Relaxed structures from a DFT study of Ge on Si's site next to interstitial Li in SiO2 (P3221)

They can include metastable forms and reference structures, such as a clean host or a free molecule. Learned potentials proposed many of the starting structures, and made any amorphous part.

A periodic cell (GeLiO96Si47, charge +1), relaxed in HSE06:
145
Lattice="-12.4556 4.3147 0 -2.4911 -12.9442 0 7.4733 4.3147 10.9336" pbc="T T T"
Si -6.176 -10.707 0.038
Si -3.679 -6.361 0.011
O -4.747 -1.696 0.628
O -12.121 2.544 0.634
O -4.747 -10.442 0.728
O -12.206 -6.105 0.703
O -7.241 -6.104 0.69
O -2.255 -6.11 0.715
O -9.717 -1.838 0.67
O -7.224 2.454 0.686
O -2.239 -11.138 1.115
O -9.722 -6.842 1.122
O -4.753 -6.829 1.122
O -12.215 -2.523 1.119
O -7.207 -2.5 1.138
O -2.076 -2.531 1.188
O -9.681 1.78 1.153
O -4.729 1.77 1.193
Si -3.651 -10.869 1.825
Si -11.144 -6.568 1.825
Si -6.188 -6.593 1.808
Si -1.183 -6.573 1.826
Si -8.661 -2.277 1.799
Ge -3.649 -2.291 1.814
Si -11.125 2.065 1.812
Si -6.175 2.081 1.828
O -6.679 -7.972 2.483
O -11.63 -7.928 2.539
O -1.662 -7.934 2.54
O -4.195 -3.748 2.526
O -9.118 -3.622 2.543
O 0.809 -3.604 2.507
O -6.585 0.71 2.641
O -1.627 0.701 2.55
O -11.005 -5.409 2.938
O -1.053 -5.41 2.936
O -8.56 -1.081 2.895
O 1.436 -1.093 2.929
O -6.081 3.232 2.944
O -3.535 -9.726 2.951
O -6.091 -5.481 2.975
O -3.588 -1.033 3.051
Si -7.599 -8.621 3.633
Si -0.113 -4.306 3.629
Si -10.08 4.318 3.645
Si -2.592 -8.625 3.659
Si -5.147 -4.384 3.668
Si -10.069 -4.313 3.653
Si -7.661 -0.009 3.651
Li -5.067 0.02 3.703
Si -2.497 0.011 3.691
O -11.003 -3.199 4.345
O -6.072 -3.244 4.34
O -1.053 -3.201 4.339
O -8.504 -7.52 4.367
O -3.538 -7.53 4.365
O -8.56 1.069 4.398
O -3.561 1.054 4.375
O 1.437 1.097 4.361
O 0.822 -4.994 4.748
O -6.597 -0.729 4.676
O -4.157 3.592 4.717
O -1.664 -9.326 4.775
O -9.141 -5.004 4.776
O -4.215 -5.029 4.806
O -1.592 -0.684 4.802
O -9.153 3.603 4.758
Si -8.649 -6.363 5.485
Si -3.684 -6.387 5.491
Si 1.291 -6.362 5.459
Si -6.199 -2.112 5.474
Si -1.161 -2.086 5.494
Si -8.67 2.263 5.495
Si -3.671 2.271 5.48
Si 1.316 2.255 5.478
O -2.232 2.494 6.138
O -7.225 -6.097 6.19
O -2.264 -6.087 6.184
O 0.248 -1.855 6.22
O -9.753 -1.769 6.186
O -4.771 -1.817 6.153
O -7.222 2.512 6.152
O 2.74 2.514 6.18
O -4.74 -6.869 6.609
O 0.22 -6.835 6.566
O -7.287 -2.499 6.574
O -2.278 -2.528 6.564
O 2.75 -2.516 6.632
O -4.751 1.792 6.571
O 0.249 1.787 6.597
O -7.226 6.107 6.598
Si -6.163 -6.585 7.304
Si -1.194 -6.571 7.288
Si -3.694 -2.273 7.283
Si 1.323 -2.286 7.343
Si -8.703 -2.24 7.311
Si -1.18 2.044 7.286
Si 3.803 2.049 7.3
Si -6.175 2.058 7.293
O -1.69 -7.937 7.982
O 3.28 -7.919 8.016
O -4.178 -3.634 7.989
O -6.663 0.688 7.98
O -1.685 0.687 7.985
O 3.312 0.682 7.999
O -4.163 4.983 7.979
O 0.864 -3.654 8.053
O -6.029 -5.439 8.432
O -1.045 -5.429 8.416
O 3.915 -5.405 8.424
O -3.564 -1.103 8.379
O 1.439 -1.115 8.442
O -6.04 3.207 8.409
O -1.086 3.217 8.384
O 3.93 3.199 8.425
Si 2.362 -8.636 9.133
Si -5.098 -4.322 9.124
Si -0.115 -4.334 9.14
Si -7.591 0.011 9.118
Si -2.625 -0.008 9.099
Si 2.378 0 9.123
Si -5.092 4.307 9.108
Si -0.152 4.323 9.085
O -6.032 -3.208 9.814
O -1.062 -3.221 9.815
O 3.933 -3.193 9.817
O -3.573 1.091 9.796
O 1.428 1.107 9.811
O -6.018 5.429 9.799
O -1.094 5.427 9.786
O 1.415 -7.552 9.86
O -6.648 -0.684 10.225
O -1.696 -0.704 10.217
O -4.163 3.614 10.228
O 0.76 3.63 10.22
O 5.801 3.625 10.249
O -4.158 -5 10.25
O 0.778 -5.035 10.289
O 3.313 -0.669 10.256
Si -1.195 -2.061 10.927
Si -6.154 -2.047 10.928
Si -3.687 2.241 10.921
Si 1.285 2.276 10.905
Si 6.363 2.273 10.914
Si -1.195 6.561 10.923

A periodic cell (GeLiO96Si47, charge -1), relaxed in HSE06:
145
Lattice="-12.4556 4.3147 0 -2.4911 -12.9442 0 7.4733 4.3147 10.9336" pbc="T T T"
Si -13.511 -6.557 0.019
Si -6.158 -2.077 0.029
Si -3.696 -6.485 0.131
Si -1.185 -2.011 0.066
O -11.983 -6.138 0.514
O -7.146 -6.182 0.613
O -7.251 2.539 0.647
O -4.81 -10.317 0.663
O -9.685 -1.799 0.689
O -4.745 -1.776 0.737
O -2.255 -6.204 0.787
O -12.225 2.54 0.78
O -4.793 1.758 0.986
O -1.729 -11.699 1.129
O -12.17 -2.45 1.139
O -9.718 1.834 1.083
O -9.583 -6.807 1.214
O -7.217 -2.505 1.166
O -2.258 -2.435 1.193
O -4.734 -6.887 1.303
Si -6.174 2.05 1.745
Si -11.082 -6.547 1.773
Si -8.65 -2.238 1.847
Si -11.105 2.11 1.843
Si -6.206 -6.552 1.871
Si -1.12 -6.522 1.882
Si -3.699 -2.244 1.877
Ge -4.927 -10.22 2.508
O -4.155 -3.651 2.519
O -6.666 0.694 2.471
O -11.514 -7.891 2.568
O -9.128 -3.59 2.574
O -11.519 0.741 2.582
Li -0.113 1.276 2.603
O -6.76 -7.816 2.687
O -1.445 -7.825 2.741
O -1.957 0.867 2.721
O -3.136 -9.817 2.874
O -11.048 -5.35 2.87
O -6.143 -5.305 2.887
O -1.022 -5.268 2.889
O -6.033 3.193 2.873
O -8.538 -1.066 2.951
O 1.526 -1.071 2.975
O -3.656 -1.16 3.064
Si -10.102 -4.308 3.643
Si -5.119 -4.313 3.63
Si -7.57 0.031 3.63
Si -9.987 4.361 3.647
Si -7.681 -8.664 3.703
Si -2.447 -8.648 3.691
Si -0.053 -4.246 3.657
Si -2.785 0.007 3.77
O -3.541 -7.632 4.333
O 1.456 1.139 4.306
O -8.476 1.158 4.343
O -8.701 -7.618 4.392
O -11.006 -3.2 4.382
O -5.988 -3.184 4.373
O -0.971 -3.125 4.354
O -3.821 0.948 4.593
O -4.224 -5.113 4.704
O -6.633 -0.668 4.742
O -9.215 -5.067 4.758
O 0.827 -4.997 4.779
O -1.735 -0.651 4.815
O -9.099 3.667 4.814
O -1.56 -9.277 4.901
O -4.391 3.564 4.915
Si -3.724 -6.464 5.425
Si -8.727 -6.424 5.471
Si 1.3 -6.36 5.496
Si -6.15 -2.021 5.475
Si -1.175 -1.993 5.481
Si 1.309 2.23 5.506
Si -8.659 2.268 5.498
Si -3.834 2.209 5.598
O -7.26 -6.171 6.089
O -2.308 -6.173 6.133
O -9.75 -1.783 6.236
O -4.741 -1.76 6.211
O 0.229 -1.666 6.198
O -2.346 2.48 6.173
O 2.704 2.362 6.284
O -7.282 2.454 6.31
O -4.798 -6.937 6.535
O 2.669 -2.539 6.539
O 0.158 1.731 6.518
O 0.203 -6.819 6.583
O -7.248 -2.487 6.555
O -2.226 -2.525 6.572
O -7.229 6.095 6.667
O -4.792 1.806 6.83
Si -6.214 -6.615 7.237
Si -1.236 -6.58 7.262
Si -8.651 -2.276 7.317
Si -3.651 -2.291 7.281
Si 1.277 -2.234 7.283
Si -1.243 2.021 7.26
Si 3.81 1.995 7.393
Si -6.247 2.027 7.478
O -4.076 -3.738 7.84
O -9.113 -3.687 7.949
O 0.718 -3.596 7.928
O -1.676 -7.943 8
O -1.707 0.67 8.002
O -4.264 5.01 7.989
O 3.399 0.636 8.152
O -6.691 0.672 8.213
O -6.041 -5.427 8.308
O -1.163 -5.382 8.336
O -3.507 -1.182 8.445
O 1.478 -1.131 8.439
O -1.056 3.19 8.356
O 3.94 -5.487 8.476
O -6.148 3.234 8.547
O 3.922 3.199 8.452
Si -5.063 -4.328 8.979
Si -0.211 -4.297 9.049
Si 2.401 -8.629 9.105
Si -2.611 -0.039 9.139
Si -0.122 4.276 9.092
Si 2.411 -0.073 9.213
Si -5.134 4.324 9.162
Si -7.602 -0.125 9.302
O -5.89 -3.101 9.555
O 1.463 -7.485 9.722
O -1.132 -3.193 9.778
O -3.544 1.071 9.844
O -1.066 5.359 9.815
O 1.465 1.035 9.899
O -6.025 5.419 9.928
O 3.868 -3.35 9.98
O -4.168 -5.045 10.118
O 0.716 -5.007 10.138
O -4.111 3.617 10.192
O 0.813 3.558 10.192
O 5.811 3.628 10.232
O 3.284 -0.814 10.342
O -1.635 -0.679 10.256
O -6.7 -0.833 10.414
Si 1.304 -6.336 10.849
Si -1.151 -2.062 10.93
Si -3.644 2.262 10.927
Si -1.194 6.571 10.875

A periodic cell (GeLiO96Si47, charge +1), relaxed in DD-r2SCAN (41.7% exact exchange):
145
Lattice="-12.2604 4.2471 0 -2.4521 -12.7414 0 7.3562 4.2471 10.7833" pbc="T T T"
Si -6.07 -10.515 0.034
Si -3.611 -6.233 0.004
O -11.964 -6 0.642
O -7.081 -5.998 0.641
O -9.522 -1.806 0.614
O -4.63 -1.674 0.585
O -7.07 2.429 0.628
O -11.891 2.503 0.589
O -4.63 -10.274 0.677
O -2.175 -6.004 0.661
O -2.153 -10.949 1.127
O -9.521 -6.733 1.137
O -4.633 -6.725 1.134
O -11.98 -2.483 1.13
O -7.053 -2.459 1.15
O -2.009 -2.491 1.188
O -4.618 1.746 1.206
O -9.486 1.757 1.167
Si -3.577 -10.715 1.794
Si -10.958 -6.484 1.791
Si -6.078 -6.508 1.777
Si -1.153 -6.489 1.793
Si -8.516 -2.263 1.765
Ge -3.578 -2.272 1.785
Si -10.941 2.012 1.782
Si -6.074 2.034 1.794
O -6.598 -7.883 2.407
O 0.781 -3.589 2.433
O -11.474 -7.844 2.453
O -1.662 -7.848 2.459
O -4.152 -3.715 2.463
O -9.001 -3.609 2.461
O -1.609 0.65 2.469
O -6.511 0.664 2.559
O -3.507 -9.611 2.944
O -10.863 -5.364 2.93
O -1.06 -5.362 2.925
O -8.458 -1.103 2.884
O 1.384 -1.111 2.92
O -6.015 3.148 2.932
O -6.014 -5.432 2.964
O -3.542 -1.046 3.028
Si -7.509 -8.481 3.575
Si -2.58 -8.484 3.603
Si -5.091 -4.312 3.617
Si -9.941 -4.244 3.595
Si -0.137 -4.236 3.574
Si -7.575 -0.006 3.594
Li -5.006 0.024 3.643
Si -2.47 0.015 3.632
Si -9.952 4.257 3.586
O -6.009 -3.158 4.246
O -10.86 -3.108 4.24
O -1.062 -3.108 4.235
O -8.401 -7.358 4.262
O -3.512 -7.366 4.26
O -8.458 1.097 4.295
O -3.518 1.078 4.274
O 1.388 1.129 4.253
O -6.523 -0.679 4.642
O -1.661 -9.129 4.743
O -9.022 -4.879 4.742
O 0.783 -4.873 4.719
O -9.035 3.596 4.723
O -4.115 3.581 4.682
O -4.169 -4.903 4.775
O -1.581 -0.629 4.768
Si -3.613 -6.259 5.411
Si -8.503 -6.237 5.403
Si 1.284 -6.238 5.38
Si -6.094 -2.058 5.397
Si -1.126 -2.03 5.412
Si 1.307 2.249 5.395
Si -8.522 2.257 5.412
Si -3.597 2.261 5.398
O -4.651 -1.784 6.022
O -7.061 2.481 6.016
O -2.152 2.465 6.016
O -7.064 -5.998 6.057
O -2.178 -5.991 6.053
O 0.298 -1.826 6.088
O -9.547 -1.738 6.051
O 2.743 2.48 6.051
O 0.269 -6.728 6.515
O -7.123 -2.462 6.53
O -2.194 -2.49 6.506
O -4.631 1.763 6.508
O 0.29 1.76 6.534
O -7.066 6.014 6.539
O -4.617 -6.756 6.552
O 2.76 -2.471 6.577
Si -6.055 -6.5 7.196
Si -1.161 -6.489 7.184
Si -3.624 -2.259 7.173
Si 1.319 -2.271 7.237
Si -8.556 -2.224 7.207
Si -6.067 2.007 7.181
Si -1.149 1.992 7.18
Si 3.755 1.997 7.194
O -1.687 -7.851 7.833
O -4.138 -3.617 7.832
O -6.588 0.64 7.817
O -1.68 0.634 7.829
O 3.236 0.632 7.845
O -4.122 4.867 7.823
O 3.198 -7.833 7.864
O 0.831 -3.638 7.899
O -5.968 -5.388 8.345
O -1.057 -5.379 8.332
O 3.821 -5.353 8.341
O -3.535 -1.125 8.295
O -5.973 3.12 8.32
O -1.091 3.125 8.304
O 3.839 3.109 8.343
O 1.389 -1.134 8.359
Si 2.295 -8.5 9.005
Si -5.05 -4.25 8.989
Si -0.138 -4.264 9.009
Si -7.501 0.018 8.981
Si -2.611 -0.007 8.966
Si 2.311 0.005 8.992
Si -5.04 4.242 8.973
Si -0.177 4.258 8.959
O -5.965 -3.112 9.634
O -1.065 -3.125 9.637
O 3.846 -3.095 9.636
O -3.544 1.115 9.614
O 1.377 1.136 9.63
O -5.949 5.385 9.62
O -1.107 5.382 9.612
O 1.363 -7.395 9.688
O -4.12 -4.878 10.134
O -6.562 -0.622 10.107
O -1.691 -0.646 10.108
O 3.235 -0.61 10.147
O -4.12 3.601 10.113
O 0.728 3.622 10.117
O 5.691 3.61 10.137
O 0.744 -4.913 10.178
Si -6.042 -1.982 10.765
Si -1.162 -2 10.771
Si -3.618 2.23 10.76
Si 1.277 2.267 10.751
Si 6.273 2.26 10.756
Si -1.169 6.486 10.765

A periodic cell (GeLiO96Si47, charge -1), relaxed in DD-r2SCAN (41.7% exact exchange):
145
Lattice="-12.2604 4.2471 0 -2.4521 -12.7414 0 7.3562 4.2471 10.7833" pbc="T T T"
Si -13.31 -6.444 0.023
Si -6.04 -2.009 0.016
Si -1.142 -1.939 0.044
Si -3.622 -6.355 0.116
O -6.997 -6.055 0.55
O -11.778 -6.05 0.476
O -4.697 -10.141 0.638
O -9.465 -1.746 0.617
O -7.086 2.509 0.575
O -2.173 -6.099 0.732
O -4.613 -1.73 0.675
O -11.967 2.505 0.699
O -4.675 1.718 0.98
O -1.675 -11.526 1.14
O -11.913 -2.359 1.148
O -9.503 1.8 1.1
O -9.399 -6.673 1.205
O -7.045 -2.46 1.177
O -2.161 -2.38 1.197
O -4.628 -6.775 1.293
Si -10.901 -6.46 1.737
Si -6.066 1.998 1.698
Si -6.105 -6.454 1.819
Si -1.074 -6.423 1.843
Si -8.494 -2.217 1.801
Si -3.614 -2.216 1.832
Si -10.909 2.062 1.801
O -4.096 -3.62 2.426
O -6.591 0.646 2.379
Ge -4.831 -10.063 2.459
O -11.323 -7.812 2.493
O -9.013 -3.569 2.469
O -11.37 0.7 2.494
O -6.703 -7.709 2.582
O -1.4 -7.747 2.639
Li -0.1 1.217 2.605
O -1.949 0.841 2.664
O -3.077 -9.695 2.856
O -10.911 -5.296 2.851
O -6.064 -5.243 2.858
O -1.038 -5.216 2.892
O -8.425 -1.089 2.936
O -5.965 3.102 2.851
O -3.611 -1.172 3.04
O 1.488 -1.083 2.953
Si -7.593 -8.52 3.632
Si -2.395 -8.507 3.622
Si -9.972 -4.229 3.57
Si -5.05 -4.232 3.556
Si -0.08 -4.164 3.601
Si -7.474 0.034 3.564
Si -9.834 4.291 3.586
Si -2.773 0.012 3.722
O -3.47 -7.465 4.218
O -8.368 1.175 4.237
O 1.431 1.153 4.21
O -8.6 -7.46 4.29
O -10.854 -3.091 4.263
O -5.906 -3.083 4.253
O -0.984 -3.022 4.251
O -3.808 0.966 4.502
O -4.163 -4.984 4.652
O -9.094 -4.938 4.707
O 0.798 -4.858 4.745
O -6.54 -0.607 4.696
O -1.529 -9.091 4.85
O -1.738 -0.595 4.795
O -8.966 3.643 4.775
O -4.341 3.556 4.857
Si -3.636 -6.331 5.329
Si -8.575 -6.291 5.378
Si 1.301 -6.223 5.405
Si -6.027 -1.957 5.38
Si -1.145 -1.933 5.408
Si -8.502 2.248 5.417
Si 1.32 2.219 5.418
Si -3.764 2.21 5.507
O -7.093 -6.061 5.935
O -2.216 -6.057 6.005
O -2.261 2.453 6.019
O -9.539 -1.742 6.093
O -4.605 -1.722 6.067
O 0.276 -1.633 6.072
O 2.729 2.337 6.144
O -7.11 2.405 6.181
O -4.671 -6.822 6.452
O 0.255 -6.702 6.517
O -2.138 -2.486 6.527
O 2.679 -2.503 6.484
O -7.073 -2.444 6.484
O 0.21 1.713 6.451
O -7.05 6.017 6.608
O -4.656 1.805 6.771
Si -6.101 -6.523 7.105
Si -1.211 1.979 7.134
Si -1.193 -6.492 7.153
Si -8.49 -2.255 7.196
Si -3.58 -2.261 7.176
Si 1.273 -2.217 7.179
Si 3.779 1.952 7.283
Si -6.124 1.979 7.373
O -4.048 -3.689 7.709
O -1.663 -7.858 7.836
O -8.982 -3.661 7.783
O 0.688 -3.573 7.78
O -1.707 0.632 7.83
O -4.221 4.902 7.808
O 3.335 0.591 7.988
O -6.578 0.619 8.067
O -5.971 -5.372 8.204
O -1.159 -5.339 8.259
O -3.486 -1.175 8.348
O -1.067 3.112 8.257
O 3.864 -5.434 8.376
O 1.433 -1.145 8.352
O 3.845 3.123 8.365
O -6.072 3.156 8.459
Si -5.025 -4.252 8.852
Si -0.231 -4.222 8.923
Si -0.145 4.217 8.949
Si 2.35 -8.479 8.961
Si -2.598 -0.017 8.995
Si -5.074 4.276 9.011
Si 2.357 -0.063 9.075
Si -7.497 -0.124 9.169
O -5.857 -3.031 9.404
O 1.436 -7.308 9.528
O -1.14 -3.095 9.602
O -1.076 5.327 9.617
O -3.509 1.115 9.663
O 1.43 1.072 9.71
O -5.957 5.395 9.725
O 3.795 -3.253 9.793
O -4.138 -4.917 10.01
O 0.689 -4.873 10.041
O -1.627 -0.611 10.122
O -4.05 3.634 10.063
O 0.775 3.555 10.078
O 5.711 3.636 10.113
O 3.223 -0.75 10.224
O -6.621 -0.793 10.309
Si 1.302 -6.208 10.688
Si -1.162 6.497 10.709
Si -1.124 -1.988 10.759
Si -3.557 2.283 10.756

A periodic cell (GeLiO96Si47, charge +1), relaxed in r2SCAN:
145
Lattice="-12.2978 4.2601 0 -2.4596 -12.7802 0 7.3787 4.2601 10.8319" pbc="T T T"
Si -6.087 -10.537 0.035
Si -3.617 -6.242 0.004
O -11.972 -6.009 0.619
O -7.076 -6.004 0.624
O -2.155 -6.012 0.641
O -9.523 -1.802 0.591
O -4.614 -1.655 0.561
O -11.905 2.518 0.573
O -7.07 2.457 0.605
O -4.622 -10.296 0.658
O -2.132 -10.99 1.151
O -9.524 -6.765 1.164
O -4.622 -6.757 1.162
O -11.989 -2.501 1.157
O -7.046 -2.468 1.185
O -1.984 -2.525 1.214
O -4.613 1.741 1.232
O -9.491 1.755 1.193
Si -3.581 -10.759 1.799
Si -10.986 -6.516 1.797
Si -6.091 -6.539 1.787
Si -1.15 -6.52 1.8
Si -8.538 -2.28 1.773
Ge -3.582 -2.294 1.79
Si -10.971 2.007 1.792
Si -6.094 2.033 1.799
O -11.516 -7.898 2.439
O -6.626 -7.935 2.396
O -1.673 -7.903 2.444
O -4.171 -3.769 2.44
O -9.033 -3.652 2.448
O -11.515 0.628 2.423
O -6.549 0.641 2.547
O -1.611 0.617 2.451
O -8.52 -1.126 2.922
O -3.54 -9.662 2.981
O -6.054 -5.471 3.003
O -10.92 -5.4 2.965
O -1.084 -5.4 2.963
O 1.363 -1.135 2.958
O -6.057 3.139 2.969
O -3.566 -1.072 3.068
Si -7.545 -8.506 3.591
Si -2.601 -8.511 3.618
Si -9.985 -4.259 3.611
Si -5.117 -4.326 3.632
Si -0.147 -4.252 3.592
Si -7.623 -0.007 3.612
Si -2.477 0.012 3.646
Si -9.996 4.27 3.602
Li -5.033 0.028 3.66
O -10.916 -3.101 4.235
O -6.045 -3.15 4.24
O -1.085 -3.101 4.233
O 1.367 1.152 4.248
O -8.454 -7.364 4.258
O -3.546 -7.37 4.253
O -8.519 1.118 4.295
O -3.533 1.1 4.272
O -6.559 -0.656 4.688
O -4.13 3.622 4.726
O -1.671 -9.127 4.786
O -9.056 -4.866 4.786
O -4.181 -4.887 4.816
O 0.783 -4.861 4.765
O -1.576 -0.601 4.811
O -9.068 3.639 4.769
Si -3.615 -6.267 5.432
Si -8.525 -6.247 5.427
Si 1.296 -6.25 5.405
Si -6.108 -2.058 5.424
Si -1.117 -2.026 5.437
Si -8.543 2.276 5.439
Si -3.597 2.28 5.423
Si 1.316 2.267 5.419
O -4.64 -1.776 6.028
O -7.053 2.497 6.014
O -2.13 2.49 6.026
O -7.06 -6.009 6.059
O -2.154 -6.001 6.055
O 0.333 -1.823 6.091
O -9.544 -1.738 6.054
O 2.779 2.498 6.053
O -4.602 -6.784 6.601
O 0.301 -6.76 6.571
O -7.115 -2.491 6.587
O -2.171 -2.504 6.558
O 2.802 -2.483 6.638
O -4.616 1.755 6.557
O 0.32 1.758 6.588
O -7.062 6.021 6.593
Si -6.067 -6.529 7.225
Si -1.156 -6.519 7.216
Si -3.628 -2.274 7.205
Si -8.575 -2.246 7.242
Si -6.078 2.003 7.209
Si -1.144 1.99 7.215
Si 3.77 1.993 7.226
Si 1.332 -2.286 7.274
O -1.695 -7.902 7.848
O -4.154 -3.656 7.842
O -6.614 0.615 7.827
O -1.688 0.609 7.842
O -4.134 4.855 7.835
O 3.204 -7.888 7.881
O 0.833 -3.677 7.914
O 3.237 0.607 7.859
O -6.01 -5.419 8.4
O -1.084 -5.41 8.39
O 3.813 -5.389 8.401
O 1.367 -1.152 8.422
O -3.567 -1.146 8.356
O -6.013 3.114 8.375
O -1.114 3.117 8.369
O 3.825 3.101 8.403
Si 2.286 -8.527 9.048
Si -5.079 -4.26 9.025
Si -0.151 -4.275 9.05
Si -7.536 0.02 9.02
Si -2.63 -0.005 9.007
Si 2.304 0.007 9.035
Si -5.066 4.256 9.01
Si -0.189 4.274 9.002
O -6.007 -3.099 9.649
O -3.578 1.139 9.633
O -5.989 5.422 9.635
O -1.134 5.419 9.634
O 1.34 -7.399 9.709
O -1.09 -3.113 9.655
O 3.834 -3.086 9.656
O 1.357 1.159 9.656
O -4.141 -4.862 10.2
O 0.739 -4.898 10.248
O -6.584 -0.591 10.173
O -1.701 -0.617 10.179
O 3.24 -0.584 10.215
O -4.138 3.642 10.181
O 5.697 3.647 10.211
O 0.725 3.666 10.19
Si -6.054 -1.975 10.81
Si -1.16 -1.994 10.82
Si -3.623 2.248 10.808
Si 1.286 2.289 10.804
Si 6.296 2.274 10.804
Si -1.171 6.52 10.812

A periodic cell (GeLiO96Si47, charge -1), relaxed in r2SCAN:
145
Lattice="-12.2978 4.2601 0 -2.4596 -12.7802 0 7.3787 4.2601 10.8319" pbc="T T T"
Si -13.359 -6.451 0.029
Si -6.055 -1.999 0.015
Si -1.149 -1.933 0.044
Si -3.625 -6.352 0.105
O -11.806 -6.054 0.473
O -7.001 -6.056 0.531
O -4.686 -10.169 0.613
O -9.468 -1.734 0.596
O -7.089 2.528 0.563
O -2.153 -6.096 0.705
O -4.605 -1.72 0.663
O -11.984 2.518 0.674
O -4.674 1.705 1.006
O -1.686 -11.571 1.147
O -9.511 1.793 1.132
O -9.412 -6.696 1.227
O -7.045 -2.485 1.197
O -11.921 -2.373 1.176
O -2.148 -2.403 1.227
O -4.62 -6.797 1.304
Si -10.936 -6.492 1.749
Si -6.087 1.989 1.71
Si -6.12 -6.487 1.816
Si -1.074 -6.453 1.847
Si -8.518 -2.238 1.805
Si -3.626 -2.241 1.843
Si -10.945 2.057 1.809
O -4.126 -3.671 2.404
O -9.053 -3.614 2.448
O -6.624 0.614 2.372
Ge -4.86 -10.113 2.466
O -11.352 -7.875 2.486
O -6.729 -7.78 2.541
O -11.418 0.673 2.485
O -1.414 -7.807 2.613
O -1.967 0.791 2.64
Li -0.102 1.182 2.634
O -3.086 -9.765 2.906
O -10.969 -5.339 2.898
O -6.109 -5.296 2.903
O -1.068 -5.259 2.935
O -6.012 3.085 2.896
O -8.474 -1.121 2.974
O 1.461 -1.099 2.986
O -3.648 -1.22 3.091
Si -7.624 -8.549 3.641
Si -2.411 -8.537 3.64
Si -5.082 -4.254 3.571
Si -10.015 -4.244 3.587
Si -0.097 -4.181 3.621
Si -7.513 0.023 3.585
Si -9.872 4.297 3.604
Si -2.794 -0.006 3.741
O -3.5 -7.474 4.216
O -5.954 -3.084 4.245
O -8.425 1.181 4.242
O 1.426 1.169 4.218
O -8.629 -7.46 4.289
O -10.91 -3.083 4.258
O -1.017 -3.022 4.251
O -3.842 0.971 4.51
O -4.175 -4.969 4.697
O -6.567 -0.59 4.743
O -9.116 -4.92 4.751
O 0.798 -4.844 4.792
O -1.744 -0.576 4.844
O -8.996 3.667 4.818
O -1.525 -9.084 4.892
O -4.334 3.592 4.88
Si -8.583 -6.294 5.403
Si -3.636 -6.339 5.354
Si 1.314 -6.233 5.43
Si -6.04 -1.964 5.404
Si -1.14 -1.936 5.438
Si 1.343 2.244 5.443
Si -8.519 2.254 5.446
Si -3.758 2.225 5.526
O -7.079 -6.061 5.942
O -2.187 -6.064 6.006
O -2.23 2.467 6.015
O -9.535 -1.741 6.094
O -4.59 -1.73 6.068
O 0.312 -1.641 6.074
O 2.785 2.368 6.135
O -7.092 2.417 6.175
O -4.651 -6.846 6.509
O -7.065 -2.474 6.54
O 0.253 1.72 6.513
O 0.289 -6.732 6.574
O -2.113 -2.507 6.587
O 2.725 -2.523 6.554
O -7.031 6.028 6.659
O -4.631 1.818 6.823
Si -6.107 -6.546 7.143
Si -1.187 -6.52 7.186
Si -8.507 -2.272 7.23
Si -3.582 -2.277 7.212
Si 1.286 -2.236 7.217
Si -1.199 1.981 7.166
Si 3.806 1.952 7.309
Si -6.126 1.979 7.401
O -4.061 -3.722 7.738
O -9.014 -3.694 7.807
O 0.691 -3.611 7.803
O -1.707 0.612 7.844
O -4.235 4.895 7.824
O -1.67 -7.906 7.852
O 3.338 0.565 7.984
O -6.586 0.594 8.075
O -6.01 -5.398 8.271
O -1.187 -5.368 8.316
O -1.096 3.112 8.318
O 3.856 -5.46 8.429
O -3.519 -1.182 8.4
O 1.407 -1.159 8.412
O 3.84 3.113 8.425
O -6.11 3.155 8.511
Si -5.055 -4.254 8.902
Si 2.34 -8.501 9.006
Si -0.248 -4.231 8.968
Si -2.617 -0.007 9.032
Si -0.16 4.239 8.993
Si -5.105 4.297 9.05
Si 2.351 -0.054 9.106
Si -7.525 -0.117 9.205
O -5.898 -3.009 9.427
O 1.404 -7.311 9.543
O -1.171 -3.08 9.623
O -1.107 5.372 9.636
O -3.542 1.146 9.68
O 1.417 1.109 9.719
O -6.008 5.436 9.739
O 3.792 -3.23 9.8
O -4.164 -4.893 10.093
O 0.671 -4.858 10.121
O -4.073 3.683 10.135
O -1.639 -0.577 10.187
O 0.767 3.605 10.155
O 5.712 3.683 10.192
O 3.231 -0.71 10.283
O -6.649 -0.761 10.38
Si 1.304 -6.218 10.736
Si -1.129 -1.977 10.807
Si -3.563 2.308 10.803
Si -1.167 6.532 10.763
